Q: What does r2SCAN give for KTlBiF6 (space group Pc)?
A: The ρ is 6.21 g/cm^3, the energy relative to the most stable decomposition products is 22 meV/atom and the E_coh is 3.68 eV per atom.

Q: What does r2SCAN give for SrTaSO7 (space group P1)?
A: The ρ is 4.95 g/cm^3, the energy relative to the most stable decomposition products is 173 meV/atom and the E_coh is 5.62 eV per atom.

Task: estimate the PBEsol result for ZrTaCo2 (space group Cmcm).
Answer: ρ 10.86 g/cm^3, energy relative to the most stable decomposition products 41 meV/atom and N(E_F) 1.02 per eV per atom

In experiments on CuInS2 (chalcopyrite, I-42d), the density is 4.75 g/cm³.
Q: What does r2SCAN give for CuAu-ordered copper indium sulfide (space group P-4m2)?
A: The ρ is 4.74 g/cm^3, the energy relative to the most stable decomposition products is -42 meV/atom and the E_coh is 3.69 eV per atom.